Simulation summary

TiZn (space group P4/mmm) was studied in DFT-LDA, where its formation energy equals -0.23 eV per atom.

ReTi2O6 (space group P4_2/mnm) was studied in r²SCAN, where its density equals 6.59 g/cm³, its energy above competing phases equals 104 meV/atom, its cohesive energy equals 6.43 eV/atom and its states at Fermi level equals 0.15 per eV per atom.